Simulation summary

r2SCAN on r2SCAN+rVV10 geometries predicts that a Si atom (in F2Si; bonded to 2 F, and to Si and Ge of the surface) of reacted SiF2 (inserted into a surface Ge-Si bond) on (2×1)-reconstructed Si<sub>0.5</sub>Ge<sub>0.5</sub>(100) with each dimer atom capped by a single H (at a coverage of 0.82/nm²) (remark: one random arrangement of the alloy; other products may be lower) has a ground-state partial charge on Si from Bader analysis of 1.66 e, a Si Bader charge (core-hole state, incl. hole charge) of 1.15 e and a Bader electrons gained by the adsorbate upon core-hole creation (overestimates the charge transfer) of 1.28.

r2SCAN on r2SCAN+rVV10 geometries gives a Si atom (bonded to 3 H and N) of intact adsorbed SiH3(NiPr2) on unpassivated silicon (100) in the p(2×2) tilted-dimer structure (at a coverage of 0.85/nm²) (remark: at best metastable, as a reacted form is lower) a ground-state partial charge on Si from Bader analysis of 2.70 e, a Si Bader charge (core-hole state, incl. hole charge) of 1.90 e and a Bader electrons gained by the adsorbate upon core-hole creation (overestimates the charge transfer) of 0.31.

r2SCAN on r2SCAN+rVV10 geometries predicts that a Si atom (in C4H13N2Si; bonded to H and 2 N, and to O of the surface) of the adsorbed product of the step O-H* + SiH(NMe2)3 → O-SiH(NMe2)2* + HNMe2 on amorphous SiO2 with 4.1 OH per nm² (coverage 0.69 per nm²) (remark: one small patch, and a learned potential made the glass; the surface is metastable, as it has a lower form; the product may have lower forms) has a ground-state partial charge on Si from Bader analysis of 3.00 e, a Si Bader charge (core-hole state, incl. hole charge) of 2.83 e and a Bader electrons gained by the adsorbate upon core-hole creation (overestimates the charge transfer) of 0.22.

r2SCAN on r2SCAN+rVV10 geometries predicts that a surface Si atom (bonded to 3 Co and 2 Si, and to C and W of the adsorbate; 0.1 Å below the adsorbate-free surface's top heavy atom) beside intact adsorbed W(CO)6 on clean CoSi<sub>2</sub>(111) with the surface stacking sequence Si/Co/Si (at a coverage of 0.91/nm²) (remark: partly dissociated, with a bond stretched by over 18%; at best metastable, as a reacted form is lower) has a ground-state partial charge on Si from Bader analysis of 0.77 e and a Si Bader charge (core-hole state, incl. hole charge) of -0.25 e.

r2SCAN on r2SCAN+rVV10 geometries predicts that a Si atom (in Cl5Si2; bonded to 2 Cl and Si, and to O of the surface) of the adsorbed product of the step O-H* + Si2Cl6 → O-Si(SiCl3)Cl2* + HCl (SiCl3 = trichlorosilyl) on InGaZnO<sub>4</sub> (amorphous, 6.9 surface OH per nm²) (at a coverage of 0.86/nm²) (remark: one small patch, and a learned potential made the glass; the surface is metastable, as it has a lower form; the product may have lower forms) has a ground-state partial charge on Si from Bader analysis of 2.36 e, a Si Bader charge (core-hole state, incl. hole charge) of 1.68 e and a Bader electrons gained by the adsorbate upon core-hole creation (overestimates the charge transfer) of 0.28.

r²SCAN gives the boron-oxygen pair (B<sub>Si</sub>–O<sub>i</sub>) in beta-trisilicon tetranitride (defect charge of -1) a net atomic charge from Bader analysis for one Si atom 3.8 Å from the center of the defect of 3.08 e and a net atomic charge from Bader analysis for one N atom 3.9 Å from the center of the defect of -2.30 e.

r2SCAN on r2SCAN+rVV10 geometries predicts that a Si atom (bonded to 4 O) of intact adsorbed Si(OEt)4 on bare Ru(0001) (coverage 0.99 per nm²) (remark: the hole is probably overscreened in this small cell) has a Si Bader charge (core-hole state, incl. hole charge) of 3.33 e and a Bader electrons gained by the adsorbate upon core-hole creation (overestimates the charge transfer) of 0.52.

r2SCAN on r2SCAN+rVV10 geometries predicts that a Si atom (bonded to 3 H and N, and to 3 Mo of the surface) of intact adsorbed SiH3(NiPr2) on adsorbate-free Mo(110) (at a coverage of 0.89/nm²) (remark: at best metastable, as a reacted form is lower) has a ground-state partial charge on Si from Bader analysis of 1.85 e, a Si Bader charge (core-hole state, incl. hole charge) of 0.93 e and a Bader electrons gained by the adsorbate upon core-hole creation (overestimates the charge transfer) of 0.96.

r²SCAN gives the silicon-vacancy pair (Si<sub>Zr</sub>–Vac<sub>O</sub>) in monoclinic zirconium oxide (space group P2<sub>1</sub>/c, No. 14) (charge +2, on the O site with 4 Zr at 2.15 to 2.27 Å and the O site with 3 Zr at 2.05 to 2.16 Å, atom: Si with 4 O at 1.66 to 1.70 Å, part of the defect) a ground-state q<sub>Bader</sub>(Si) of 3.17 e.

r²SCAN gives a silicon dopant on a nickel site (Si<sub>Ni</sub>) in cubic NiAl (nickel monoaluminide) (space group Pm-3m, No. 221) a Bader charge on Si of -1.79 e, an atomic magnetic moment of silicon of 0.0 Bohr magnetons, an Ω<sub>rel</sub> of 4.5 Å³, a minimum Si-Al distance of 2.57 Å and a minimum Si-Ni distance of 2.81 Å.

r2SCAN on r2SCAN+rVV10 geometries predicts that a Si atom (in C3H9Si; bonded to 3 C, and to O of the surface) of the adsorbed product of the step O-H* + SiMe3(NMe2) → O-SiMe3* + HNMe2 on Ge(100)-(2×1), with one OH and one H on each dimer, and every OH on the same side of the row (coverage 0.78 per nm²) (remark: the product may have lower forms) has a ground-state partial charge on Si from Bader analysis of 2.91 e, a Si Bader charge (core-hole state, incl. hole charge) of 2.22 e and a Bader electrons gained by the adsorbate upon core-hole creation (overestimates the charge transfer) of 0.24.

r²SCAN predicts that the phosphorus-hydrogen pair (P<sub>Si</sub>–H<sub>i</sub>) in orthorhombic Si<sub>2</sub>N<sub>2</sub>O (disilicon dinitride oxide) (space group Cmc2<sub>1</sub>, No. 36) (defect charge of 0) has a net atomic charge from Bader analysis for one Si atom 2.9 Å from the center of the defect of 3.12 e, a Si Bader charge averaged over 2 atoms located 3.3 Å from the center of the defect of 3.13 e, a net atomic charge from Bader analysis for one O atom 3.4 Å from the center of the defect of -1.64 e, a N Bader charge averaged over 2 atoms located 3.4 Å from the center of the defect of -2.31 e, a Si Bader charge averaged over 2 atoms located 3.7 Å from the center of the defect of 3.12 e and a net atomic charge from Bader analysis for one N atom 4.1 Å from the center of the defect of -2.30 e.

r2SCAN on r2SCAN+rVV10 geometries predicts that a Si atom (bonded to O and 3 C) of intact adsorbed SiMe3(OMe) on bare TiN(100) surface (at a coverage of 0.86/nm²) has a ground-state partial charge on Si from Bader analysis of 2.89 e.

r2SCAN on r2SCAN+rVV10 geometries gives a surface Si atom (bonded to 4 Ni and Si, and to W of the adsorbate; 0.1 Å above the adsorbate-free surface's top heavy atom) beside reacted WF6 (split into F5W (on Si) and F (on Si)) on bare NiSi(010), in the setting Pnma, whose b is the shortest axis (coverage 0.89 per nm²) (remark: the thin slab distorts; the surface is metastable, as it has a lower form; other products may be lower) a ground-state partial charge on Si from Bader analysis of 0.40 e and a Si Bader charge (core-hole state, incl. hole charge) of -0.50 e.

r²SCAN gives the vacancy-hydrogen pair (Vac<sub>C</sub>–H<sub>i</sub>) in 4H-carborundum (4H polytype, +3 charge state, C site with 4 Si neighbors at 1.89 Å) (remark: the vacancy's electrons may be shared out unevenly) a net atomic charge from Bader analysis for one Si atom 1.9 Å from the center of the defect of 2.60 e, a Si Bader charge averaged over 2 atoms located 2.2 Å from the center of the defect of 2.53 e, a net atomic charge from Bader analysis for one Si atom 2.4 Å from the center of the defect of 2.61 e, a net atomic charge from Bader analysis for one C atom 2.9 Å from the center of the defect of -2.70 e, a C Bader charge averaged over 3 atoms located 3.0 Å from the center of the defect of -2.70 e and a C Bader charge averaged over 3 atoms located 3.1 Å from the center of the defect of -2.70 e.

r²SCAN gives a vacancy of Zr in ZrSiO4 (space group I41/amd) (charge -4, atom: Si with 4 O at 1.58 to 1.66 Å, 3.0 Å from the defect) a ground-state q<sub>Bader</sub>(Si) of 3.19 e and a Bader charge difference Δq of Si (defective minus pristine crystal) of 0.00 e.

r²SCAN predicts that interstitial silicon (Si<sub>i</sub>) diffusion in cubic WN (tungsten mononitride) (space group Pm-3m, No. 221) (remark: a structure wasn't relaxed in its final electronic state) has a Bader charge on Si in the most stable configuration of 3.21 e, a m_Si, lowest-energy state of 0.0 Bohr magnetons, a relaxation volume in the lowest-energy state of 8.0 Å³ and a shortest Si-N distance in the lowest-energy state of 1.87 Å.

r2SCAN on r2SCAN+rVV10 geometries predicts that a Si atom (in C4H12NSi; bonded to 2 C and N, and to O of the surface) of reacted SiMe2(NMe2)2 (split into C4H12NSi (on Al and O) and C2H6N (on Al)) on bare alpha-Al<sub>2</sub>O<sub>3</sub> (0001) (at a coverage of 0.73/nm²) (remark: other products may be lower) has a ground-state partial charge on Si from Bader analysis of 2.92 e, a Si Bader charge (core-hole state, incl. hole charge) of 2.29 e and a Bader electrons gained by the adsorbate upon core-hole creation (overestimates the charge transfer) of 0.27.

r²SCAN gives Si_In at the (10-10) IDB* inversion domain boundary in hexagonal InN (indium(III) nitride) (space group P6<sub>3</sub>mc, No. 186) (defect charge of +1) a QTAIM charge of Si in the site adjacent to the fault plane of 3.10 e, a distance between silicon and its closest atom, for Si on the site nearest the fault plane of 1.802 Å, a Bader charge of Si far from the fault of 3.10 e and a distance between Si and its closest neighboring atom, far from the fault of 1.802 Å.

r2SCAN on r2SCAN+rVV10 geometries gives a Si atom (in Cl3Si; bonded to 3 Cl, and to 2 O of the surface) of reacted SiCl4 (split into Cl3Si (on Hf and O) and Cl (on Hf)) on hydroxylated monoclinic HfO2(-111), with 2.3 terminal OH and 2.3 bridging OH per nm² (coverage 0.76 per nm²) (remark: other products may be lower) a ground-state partial charge on Si from Bader analysis of 3.02 e, a Si Bader charge (core-hole state, incl. hole charge) of 2.60 e and a Bader electrons gained by the adsorbate upon core-hole creation (overestimates the charge transfer) of 0.42.

r²SCAN predicts that vacancy-mediated silicon diffusion in trigonal W<sub>2</sub>C (tungsten semicarbide) (space group P-31m, No. 162) (on the W sublattice, in a pair with one W vacancy) has a Bader charge on Si in the most stable configuration of 0.82 e, a m_Si, lowest-energy state of 0.0 Bohr magnetons, a relaxation volume in the lowest-energy state of -3.9 Å³, a shortest Si-C distance in the lowest-energy state of 1.90 Å and a shortest Si-W distance in the lowest-energy state of 2.46 Å.

r2SCAN on r2SCAN+rVV10 geometries predicts that a surface Si atom (bonded to 2 Si and 4 Ti, and to Si of the adsorbate; 0.1 Å above the adsorbate-free surface's top heavy atom; one of 2 alike) beside reacted SiH2I2 (split into SiH2 (on Si and Ti) and 2 × I (on Ti)) on bare TiSi<sub>2</sub> (001) substrate (C54 phase) (at a coverage of 0.64/nm²) (remark: the thin slab distorts; the surface is metastable, as it has a lower form; other products may be lower) has a ground-state partial charge on Si from Bader analysis of -0.38 e and a Si Bader charge (core-hole state, incl. hole charge) of -1.22 e.